DFT results

## LiCrF₆(012̄) slab in #2
r2SCAN+U+rVV10 results
γ_surf: 0.17 J m-2